Calculated properties

With r²SCAN + SOC, we obtain for Ca6Te5Se (space group C2/m) an intrinsic S(900 K) along the σ_max axis of -243 uV/K, an intrinsic S at T = 900 K along the principal axis with the second-largest σ of -249 uV/K and a 900 K undoped thermopower along the axis of third-highest σ of -213 uV/K. Calculations on Li2IrIn (space group F-43m) with HSE06 + SOC yield an undoped Seebeck coefficient at 300 K of -4 uV/K, an undoped Seebeck coefficient at 600 K of -8 uV/K and an undoped Seebeck coefficient at 900 K of -12 uV/K.